formula & symmetry & system & method & remark & surface energy [J/m²] & experiment \\
\hline
Cd₅OS₄ & #119 & (1 0 0) facet, 4.1 Å film & LDA & doubtful: it includes the strain energy of another functional's geometry & 0.5 & - \\
Os₂SrO₆ & #162 & (10-11) facet, 10.2 Å film & SevenNet-l3i5 (machine-learned potential) & - & 0.5 & - \\
Au₅Ta & #123 & (1 1 0) facet, 8.2 Å film & r2SCAN+SOC & doubtful: it includes the strain energy of another functional's geometry & 1.4 & - \\
ZrNi3Zn2 & P-3m1 & (10-10) surface, 7.2 Å film & PBEsol & - & 1.9 & - \\
La₂Sb & #129 & (0 0 1) facet, 9.0 Å film & PBEsol & - & 0.8 & - \\
HfFe4Ge6 & I-42m & (001) surface, 8.6 Å film & PET-OMat-S (machine-learned potential) & - & 1.5 & - \\
ordered HfAs₀.₅P₀.₅ & #160 & (11-20) facet, 10.9 Å film & r2SCAN & - & 1.9 & - \\
Ru₂CaGeAs & #107 & (1 0 0) facet, 6.3 Å film & r2SCAN & - & 1.7 & - \\
Pd₃Mn₂ & #139 & (1 0 1) facet, 9.0 Å film & r2SCAN+rVV10 & not the ground state & 2.0 & - \\
Ge₂SnTe₄ & #12 & (1 1 0) facet, 11.6 Å film & HSE06 & doubtful: it includes the strain energy of another functional's geometry & 0.1 & - \\
Zr3W3N4 & C2 & (100) surface, 11.8 Å film & PBEsol & - & 2.2 & - \\
NiCu3Al6 & P3m1 & (11-20) surface, 4.1 Å film & r2SCAN & - & 1.3 & - \\
MnKTe₂ & #119 & (1 0 0) facet, 6.4 Å film & TM & doubtful: it includes the strain energy of another functional's geometry & 0.5 & - \\
A15 tungsten & - & (3 1 1) facet, 5.1 Å film & CHGNet 0.3.0 (machine-learned potential) & - & 2.6 & W (Im-3m): mean surface energy = 2.9 J/m² (crystal-vapour) \\
Fe5PtPdNi3 & P4mm & (110) surface, 3.7 Å film & HSE06 & doubtful: it includes the strain energy of another functional's geometry & 1.9 & - \\
AlScGe & #12 & (1 0 0) facet, 4.1 Å film & PET-OMAD-S (machine-learned potential) & - & 1.1 & - \\
FeAsSe & P21/c & (100) surface, 10.7 Å film & r2SCAN+rVV10 & doubtful: it includes the strain energy of another functional's geometry & 1.3 & - \\
Au₃TiMg₂ & #123 & (1 1 0) facet, 6.7 Å film & MACE-MPA-0 (machine-learned potential) & - & 0.9 & - \\
cesium tetrafluoroarsenate(III) (CsAsF₄) & #5 & (1 0 0) facet, 11.4 Å film & PET-MAD-S 1.6 (machine-learned potential) & - & 0.1 & - \\
ZnCu₂Sr₂O₂S₂ & #139 & (1 0 0) facet, 4.0 Å film & LDA & doubtful: it includes the strain energy of another functional's geometry & 0.9 & - \\
AgAuScY & #216 & (1 1 0) facet, 4.9 Å film & r2SCAN+D3(BJ)-ATM & - & 1.2 & - \\
gallium monoxide (GaO) & #71 & (0 1 0) facet, 6.0 Å film & r2SCAN & - & 0.6 & - \\
ThSi2-type yttrium disilicide & #141 & (1 1 0) facet, 13.8 Å film & PET-OMAD-S (machine-learned potential) & - & 0.9 & - \\
TiTe₄ & #124 & (1 1 0) facet, 18.2 Å film & HSE06 & doubtful: it includes the strain energy of another functional's geometry & 0.1 & - \\
FeVTa₆ & #139 & (1 0 0) facet, 6.7 Å film & PET-OMat-S (machine-learned potential) & - & 2.3 & - \\
NiNbSi₂ & #129 & (1 0 0) facet, 5.3 Å film & r2SCAN & - & 2.5 & - \\
Co₂La₆N & #12 & (1 1 0) facet, 14.9 Å film & HSE06 & doubtful: it includes the strain energy of another functional's geometry & 0.6 & - \\
ZrCrCN & #160 & (11-20) facet, 7.9 Å film & PBEsol & not the ground state; doubtful & 2.5 & - \\
RbLiWO4 & I-4 & (100) surface, 5.8 Å film & SG4 & doubtful: it includes the strain energy of another functional's geometry & 0.2 & - \\
NiMnSe₂ & #164 & (10-10) facet, 9.4 Å film & r2SCAN+rVV10 & doubtful: it includes the strain energy of another functional's geometry & 0.7 & - \\
Cd2Hg2STe3 & Cm & (010) surface, 9.0 Å film & r2SCAN & - & 0.2 & - \\
AlZnCuNi & #216 & (1 1 0) facet, 6.1 Å film & r2SCAN & - & 1.5 & - \\